First-principles data

| Formula | Space group | Method | Long-wavelength birefringence in the independent-particle approximation with HSE06 bands | Static refractive index (HSE06, independent-particle approximation) |
|---|---|---|---|---|
| Rb2MnF5 | P4/mmm | HSE06 with independent particles, at long wavelengths | 0.039 | 1.43 |
| BiTaO4 | Pnna | HSE06 with independent particles, at long wavelengths | 0.034 | 2.18 |
| wurtzite-stannite Cu2MgSiS4 | - | HSE06 with independent particles, at long wavelengths | 0.047 | 2.31 |